Calculated properties

We ran HSE06 on a S–H defect pair (S_Si–Hᵢ) in diamond cubic elemental silicon (Fd3̄m, cubic) (global-minimum configuration found for each charge state) and found that its change in formation energy at a hydrostatic volume change of -1.5% (charge +1, Fermi level at the valence band top) is 45 meV, its change in formation energy at a hydrostatic volume change of +1.5% (charge +1, Fermi level at the valence band top) is -47 meV, its change in formation energy at -2% biaxial strain in the (001) plane in the most favourable orientation (charge +1, Fermi level at the valence band top) is 154 meV, its change in formation energy at +2% biaxial strain in the (001) plane in the most favourable orientation (charge +1, Fermi level at the valence band top) is 74 meV, its change in formation energy at -1% strain under uniaxial stress along [110] in the most favourable orientation (charge +1, Fermi level at the valence band top) is 66 meV and its change in formation energy at +1% strain under uniaxial stress along [110] in the most favourable orientation (charge +1, Fermi level at the valence band top) is -6 meV.

When a Hf–Li defect pair (HfGa–LiGa) in beta-gallium sesquioxide (charge +1, spin 1, on the Ga site with 4 O at a mean 1.84 Å and the Ga site with 6 O at a mean 2.00 Å, about C1 symmetry, nucleus: Hf with 6 O at 2.02 to 2.15 Å, part of the defect, 4.85 Å from the atom with the most spin) is calculated with HSE06 (remark: the isotropic part lacks core polarization), the principal ¹⁷⁷Hf hyperfine value (smallest in size) is 0.00 MHz, the principal ¹⁷⁷Hf hyperfine value (middle in size) is -0.05 MHz and the principal ¹⁷⁷Hf hyperfine value (largest in size) is -0.06 MHz.

We ran HSE06 on Hf on Ce's site in ceria (CeO2) (Fm-3m) and found that its emission width at 300 K (electron capture at charge +3) is 0.76 eV.

We ran r²SCAN on a Ga atom (bonded to 5 O; 2.54 Å from the defect) at an O vacancy with one H 2.8 Å away (charge -1; as H on metal; the missing O was bonded to 2 In and 2 Ga; the metals nearest to the vacant site are In at 1.8 Å, Ga at 1.9 Å, In at 2.2 Å, Ga at 2.5 Å and Ga at 3.6 Å) in a-InGaO (In:Ga = 2:1) (remark: such values missed their lab check; a learned potential made the glass; metals trap two of the electrons, and in HSE06 such forms are almost never as stable as charge +1; includes a lasting rearrangement of the glass) and found that its quadrupole coupling C_Q of ⁷¹Ga is 20.1 MHz and its field-gradient asymmetry η is 0.40.